Simulation summary

Formula, Symmetry, System, Theory, Result
Nb2Cr, I4/mmm, "neutral vacancy on the Nb sublattice, 27-atom supercell", DFT (PBEsol), density of states within about 0.4 eV of the Fermi level 1.148 states/eV per atom
SrYCr2O8, I-4m2, -, HSE06 hybrid DFT, density of states within about 0.4 eV of the Fermi level 0.043 states/eV per atom; spin polarisation near the Fermi level 73.16 %; largest spin moment on one atom 0.799 μB
Mo3VS5Se3, Pm, "neutral vacancy on the Se sublattice (site 1 of 3), 24-atom supercell", r2SCAN meta-GGA, density of states within about 0.4 eV of the Fermi level 0.345 states/eV per atom
TiTaCN, R3m, "neutral interstitial B atom, 28-atom supercell", vdW-DF-cx, density of states within about 0.4 eV of the Fermi level 0.329 states/eV per atom